Computed values

| Crystal | Symmetry | Case | Theory | Result |
|---|---|---|---|---|
| Bi24V2O41 | #16 | - | DFT-HSE06 | calculated band-gap energy 2.8 eV |
| In2MoS2 | #194 | - | DFT-r2SCAN | rms Fermi velocity 11.03 10⁵ m/s; intraband plasma frequency for a-axis polarisation 7.55 eV; ωp (E ∥ b) 7.55 eV; c-axis plasma frequency 2.75 eV; average in-plane plasma frequency (r2SCAN) 7.55 eV |
| Nb12Ge3Sb(201) slab | #202 | - | DFT-r2SCAN | γ_surf 2.1 J/m² |
| Ca2ZnSiTe | #194 | - | DFT-HSE06 | calculated band-gap energy 0.3 eV |
| TiVMoB6 | #183 | - | anisotropic Eliashberg theory in r²SCAN | Tc within anisotropic Migdal-Eliashberg theory at the r2SCAN level 3.9 K |
| O3-NaCoO2 | R-3m | - | r²SCAN+U | density ρ 5.08 g/cm^3; energy relative to competing phases -68 meV/atom |
| NiPdRh2O6 | R3 | - | r²SCAN+U with the gap of HSE06, with independent particles | extinction coefficient k of the film at 365 nm 1.80; refractive index n of the film at 365 nm 3.19 |
| BIBO (BiB3O6) | - | temperature: 300 | Boltzmann equation in the hybrid HSE06 | mean phonon thermal conductivity at 300 K from Boltzmann transport with the HSE06 hybrid functional 4.09 W m⁻¹ K⁻¹; lowest principal lattice thermal conductivity (LTC) at 300 K from an HSE06 phonon BTE calculation 1.55 W m⁻¹ K⁻¹; HSE06 Boltzmann-transport lattice thermal conductivity anisotropy (highest/lowest direction) at 300 K 4.74; HSE06-BTE average phonon linewidth normalized by frequency at 300 K 5.27 %; proportion of lattice thermal conductivity due to interband phonon tunnelling at 300 K (Boltzmann transport, HSE06) 6.93 % |
| Rb4NbInP4 | #23 | temperature: 900, bands: hse06, carriers: holes, doping: 19 | AMSET without the carriers' screening of phonons (r²SCAN's bands fitted to HSE06's, with spin-orbit coupling) | AMSET thermopower at 900 K for 10¹⁹ cm⁻³ hole doping 488 μV K⁻¹; maximum p-type power factor at 900 K from AMSET 2.0 μW/(cm K²); peak thermoelectric power factor (PF) for holes along the most favorable axis calculated with AMSET at 900 K 5.6 μW/(cm K²); thermoelectric power factor (PF) anisotropy ratio, best/worst axis, with hole doping optimized for the best axis (AMSET, T = 900 K) 33.0; dimensionless figure of merit at 900 K, optimized over hole concentration, for an assumed phonon thermal conductivity 0.17 |
| Ca3Sc2S5 | #166 | - | r²SCAN+rVV10 | formation energy -2.3 eV atom⁻¹ |
| BSb3N | #3 | - | DFT-r2SCAN | density ρ 5.35 g/cm^3; energy relative to competing phases 20 meV/atom; E_coh 4.25 eV atom⁻¹; DOS at the Fermi level 0.02 per eV per atom |
| ZnAl2SnAs4 | #82 | temperature: 300, bands: hse06, carriers: electrons, doping: 19 | AMSET (r²SCAN's bands fitted to HSE06's, with spin-orbit coupling) | ratio of POP to total scattering rate for electrons in the pristine crystal at T = 300 K 87 %; electron POP scattering rate at 300 K (undoped crystal) 8.5 per ps; Seebeck coefficient calculated with AMSET at 300 K and an electron concentration of 10¹⁹ cm⁻³ -181 μV K⁻¹ |
| Co2NiB | #62 | - | DFT-r2SCAN | density ρ 8.40 g/cm^3; energy relative to competing phases 41 meV/atom; E_coh 5.21 eV atom⁻¹; DOS at the Fermi level 0.81 per eV per atom |
| CsNaY3(O2)F9 | #187 | - | r²SCAN+rVV10 | volume 16 Å3/atom |
| K2Fe(SeO3)2 | R-3m | - | r²SCAN+U | density ρ 3.88 g/cm^3; energy relative to competing phases 12 meV/atom |
| Cu6AgZn6 | #139 | start: r²SCAN | G₀W₀@r²SCAN | G0W0 electron lifetime at 2 eV 19.9 fs; electron inelastic mean free path λ at 2 eV in the G0W0 approximation 20.9 nm; hot-hole lifetime at 2 eV (G0W0) 18.8 fs; hot-hole inelastic mean free path λh at 2 eV from one-shot GW 10.2 nm; electron inelastic mean free path λ at 5 eV in the G0W0 approximation 4.9 nm |